DFT results

DFT-r2SCAN gives Ti substituting for Al at the Σ5 (210)[001] symmetric tilt grain boundary in L12 Al3Sc (substituting for Al 2.9 Å from the boundary plane, one solute atom per 1.12 nm²) (remark: not checked against measurements) a bulk-to-segregation-site energy difference for the solute, substitutional in bulk Al₃Sc as reference (negative = exothermic segregation) of -0.43 eV.